Computed values

Within hybrid DFT (HSE06), RhAl3O6 (P21/c, no. 14) is found to have a theoretical minimum direct band gap of 3.72 eV and a theoretical band-gap energy (incl. SOC) of 3.67 eV.
GaAlVO4 (Imma) was studied in r2SCAN+U, where its theoretical minimum direct band gap equals 0.82 eV.
WInMn2O6 (P1, no. 1) was studied in r2SCAN+U, where its theoretical minimum direct band gap equals 1.66 eV.
Within hybrid DFT (HSE06), Sc4Ba3O9 (P63/m, no. 176) is found to have a theoretical minimum direct band gap of 4.96 eV, a crystallographic density Dx of 5.25 g cm⁻³ and an energy above the convex hull of competing phases of 49 meV per atom.